DFT results

When the reaction 1/2 [CoCl2]2(g) + 2 AlI3(g) → Co(s) + 2 AlClI2(g) + I2(g) is calculated with optB88-vdW//rev-vdW-DF2 (remark: this method missed its lab check, putting depositions too far uphill), the ΔE<sub>elec</sub> of reaction is -0.78 eV, the free energy of reaction, ΔG<sub>r</sub>, at 200 °C and a partial pressure of 1 bar for each gas is -0.99 eV, the free energy of reaction, ΔG<sub>r</sub>, at 300 °C and a partial pressure of 1 bar for each gas is -1.03 eV and the free energy of reaction, ΔG<sub>r</sub>, at 400 °C and a partial pressure of 1 bar for each gas is -1.07 eV.
When a Zn atom (bonded to 4 O; 3.67 Å from the defect) at interstitial H (charge -1; as H on metal; nearest metals In at 1.8 Å, In at 2.1 Å, Ga at 3.3 Å, Zn at 3.4 Å and In at 3.6 Å) in a-In–Ga–Zn–O with cation ratio In:Ga:Zn = 2:2:1 is calculated with r2SCAN (remark: not checked against measurements; a learned potential made the glass; usually not the lowest form at this charge; without the cell's charged background, about 0.2 eV higher per unit of positive charge; with the core hole its sign may differ), the initial-state Zn 1s core-level binding energy shift relative to the Zn average in the defect-free film is -0.12 eV and the ΔE<sub>B</sub>(Zn 1s, initial state) with respect to the same site in the defect-free cell is -0.02 eV.
We ran PBE0-D3(BJ)//ωB97X-D3(BJ) on the reactant complex of the gas-phase oxidative addition Rh(C2H4)(acac) + HCl → RhH(C2H4)(acac)Cl (singlet; acac: acetylacetonate) (remark: not checked against measurements) and found that its ΔH(298 K) relative to separated reactants is -71.8 kJ/mol.
We ran B2GP-PLYP-D3(BJ)//ωB97X-D3(BJ) on the gas-phase dissociative electron attachment e⁻ + SnMe2I → SnMeI + CH3⁻ (remark: not checked against measurements) and found that its thermochemical threshold at 0 K is 1.35 eV.
When a metal with a share of the trapped electrons at interstitial H (charge -1; with two electrons trapped on metals) in amorphous indium-gallium oxide (1:1 In:Ga) is calculated with LAK ΔSCF on r2SCAN geometries (remark: not checked against measurements; a learned potential made the glass; some sites may ionize in a larger cell; most sites include a lasting rearrangement of the glass; most sites are probably less stable than at charge +1), the 1σ scatter in ΔE<sub>B</sub>(Ga 2p) over 6 sites where the atom is Ga is 0.37 eV.
When the reaction AlI2* + F* → Al vacancy + AlFI2(g) at a top Al atom (originally bonded to 3 O and 3 F) on fluorinated α-Al2O3(0001), with 15.3 F per nm² (1.37 nm² cell) is calculated with HSE06-D3(BJ)//r2SCAN+rVV10 (remark: not checked against measurements), the desorption energy (E<sub>des</sub>) of the etch product is 1.69 eV.
When Sb on N's site in β-Si3N4 in P63/m (charge +1, spin 1/2, on the N site with 3 Si at a mean 1.74 Å, about Cs symmetry, nucleus: Sb with 3 Si at 2.41 to 2.61 Å and 2 N at 2.69 Å, part of the defect and with the most spin) is calculated with PBEsol on HSE06 geometries (remark: this charge is never the stable one; the isotropic part lacks core polarization; in a test radical the isotropic part was over 25% off the all-electron value), the isotropic part of the ¹²¹Sb hyperfine tensor is 81.5 MHz and the anisotropic HFCC A<sub>dip</sub>(¹²¹Sb) (with A∥ = A<sub>iso</sub> + 2A_dip) is 333 MHz.
We ran transition-state theory on ωB97M-V//r2SCAN+rVV10 on the reaction O-H* + Hf(MeCp)2Me(OMe) → O-Hf(MeCp)2(OMe)* + CH4 (Hf(MeCp)2Me(OMe) = methoxo(methyl)bis(methylcyclopentadienyl)hafnium) at a full inhibitor layer of acetic acid (bound by AcOH + OH* → C2H3O2* + H2O; 3.4 per nm²) on a-SiO<sub>2</sub> slab with 4.1 surface OH per nm² (A = 1.45 nm², P = 10 Pa) (remark: not checked against measurements; a spectator ligand has slipped on or left its metal; one patch of a glass that a learned potential made; the slab has a lower form; with estimated vibrations) and found that its log10 of the reverse rate constant in s⁻¹ at 250 °C is -4.8.